DFT results

amorphous InGaZnO4 (cooled at 270 K/ps), Zn atom (bonded to 4 O; 2.58 Å from the defect) at interstitial H (charge -1; as a hydroxyl; nearest metals Ga at 2.5 Å, Zn at 2.6 Å, Zn at 2.7 Å, In at 2.7 Å and Zn at 2.8 Å) | r²SCAN (remark: not checked against measurements; a learned potential made the glass; it may ionize in a larger cell; metals trap two of the electrons, and in HSE06 such forms are almost never as stable as charge +1; includes a lasting rearrangement of the glass; without the cell's charged background, about 0.2 eV higher per unit of positive charge; with the core hole its sign may differ) | initial-state Zn 1s binding-energy shift (relative to its element's mean in the defect-free film) -0.14 eV | initial-state Zn 1s binding-energy shift (relative to the same atom without the defect) -0.35 eV